Calculated properties

Task: estimate the DD-r2SCAN + one-dimensional multiphonon theory with HSE06 coupling result for N at the O position in m-HfO2 (on the O site with 3 Hf neighbours at a mean 2.08 Å, net spin 0 μB at charge +3 and 1 μB at charge +2, in a metastable form at charge +2) (remark: one charge is never the lowest (negative U); a lower electronic state was found; the carrier changes its orbital on the way; one vibration describes it poorly; the host also self-traps holes; the repulsion is overstated; such values missed their lab check badly, and real capture can be far faster).
Answer: direct MPE hole capture cross section at 300 K (initial charge +2) 2.4e-20 cm²